Task: estimate the r²SCAN result for perovskite GeMgO$_{3}$.
Answer: shear modulus 128 GPa and Young's modulus 321 GPa

Q: What does r²SCAN+rVV10 give for InS$_{6}$Sb$_{3}$ in R3m, No. 160?
A: The shear modulus is 18 GPa and the Young's modulus is 47 GPa.